Calculations on F6 Sr1 Yb2 (No. 164) with PBE yield a theoretical band gap of 0.00 eV. With HSE06, we obtain for Ba3 F16 Pt3 (No. 2) a theoretical band gap of 3.17 eV. With r²SCAN+rVV10, we obtain for Mn1 Se2 Zn1 (No. 33) a theoretical least direct gap of 2.42 eV. With PBEsol, we obtain for Cu2 Na1 P1 (No. 12) a formation energy of -0.09 eV per atom.